Computed values

Formula & Space group & Functional & Result \\
\hline
YNbAl & P4/nmm & r²SCAN & nearest neighbours (Nb–Al) 2.83 Å; nearest neighbours (Y–Al) 3.01 Å \\
GeO2N & P2/m, #10 & r2SCAN+rVV10 & nearest neighbours (N–N) 1.09 Å; nearest neighbours (Ge–O) 1.76 Å \\
C16H14N4O6 & C2/c, #15 & r2SCAN+rVV10 & nearest neighbours (H–N) 1.02 Å; nearest neighbours (C–H) 1.08 Å; nearest neighbours (C–O) 1.24 Å; nearest neighbours (C–C) 1.38 Å \\
Hf4AlC3 & P63/mmc & r²SCAN & nearest neighbours (Hf–C) 2.23 Å; nearest neighbours (Hf–Al) 3.01 Å \\
ordered LaCu2Ge1.5Si0.5 & P-4m2, #115 & r²SCAN & nearest neighbours (Cu–Ge) 2.44 Å; nearest neighbours (Cu–Si) 2.44 Å; nearest neighbours (La–Ge) 3.22 Å \\
TiNb5 & Cmmm & r²SCAN & nearest neighbours (Nb–Nb) 2.78 Å; nearest neighbours (Ti–Nb) 2.86 Å \\
YHf4Zn5 & P4/mmm, #123 & r²SCAN & nearest neighbours (Hf–Zn) 2.82 Å; nearest neighbours (Y–Zn) 3.06 Å \\
AgTeSe3 & C2/m, #12 & r2SCAN+rVV10 & nearest neighbours (Se–Se) 2.36 Å; nearest neighbours (Ag–Se) 2.64 Å; nearest neighbours (Te–Se) 2.64 Å \\
KRh(SO4)2 & C2/m, #12 & r²SCAN & nearest neighbours (S–O) 1.44 Å; nearest neighbours (Rh–O) 2.02 Å; nearest neighbours (K–O) 2.80 Å \\
La6RuIrPt2 & R3, #146 & r²SCAN & nearest neighbours (La–Ru) 2.82 Å; nearest neighbours (La–Ir) 2.90 Å; nearest neighbours (La–Pt) 2.95 Å \\
AgMoO2(AsO4) & P212121, #19 & r²SCAN & nearest neighbours (As–O) 1.67 Å; nearest neighbours (Mo–O) 1.71 Å; nearest neighbours (Ag–O) 2.29 Å \\
Rb2AgCrCl6 & P-3m1, #164 & r2SCAN+U+rVV10 & nearest neighbours (Cr–Cl) 2.38 Å; nearest neighbours (Ag–Cl) 2.69 Å; nearest neighbours (Rb–Cl) 3.45 Å \\